1. 2H-AlN, gallium–nitrogen defect pair (Ga_Al–N_i), charge +1, spin 1, about Cs symmetry, nucleus: N with 4 Al at 1.84 to 1.91 Å, 3.63 Å from the atom with the most spin, mean of 2 alike: hybrid DFT (HSE06) principal component of A(¹⁴N) with the smallest absolute value 2.12 MHz, ¹⁴N A-tensor eigenvalue of intermediate magnitude 2.14 MHz, ¹⁴N hyperfine A-tensor eigenvalue with the largest absolute value 4.59 MHz, core spin-polarisation contribution to the ¹⁴N Fermi contact term -0.64 MHz